Calculated properties

Within r2SCAN+rVV10, a short-circuited metal-ferroelectric-metal capacitor with (001)-oriented Pca21 Hf0.5Zr0.5O2 and RuAl(110) electrodes (10 cation planes thick, ordered alloy, CsCl-type RuAl strained to fit the film, abrupt single-domain model, polarization counted from cubic fluorite, planes counted from the interface that the polarization points away from) (remark: not checked against measurements) is found to have a DOS(E_F) of cation plane 1 of 0.062 per eV per cation, a DOS(E_F) of cation plane 2 of 0.0030 per eV per cation, a DOS(E_F) of cation plane 3 of 0.00022 per eV per cation, a DOS(E_F) of cation plane 4 of 1.6e-05 per eV per cation, a DOS(E_F) of cation plane 5 of 1.1e-06 per eV per cation and a DOS(E_F) of cation plane 6 of 2e-06 per eV per cation.